Simulation summary

We ran GGA-PBE on O₄SiSn (F4̄3m) and found that its cell volume per atom is 22.8 Å³ per atom.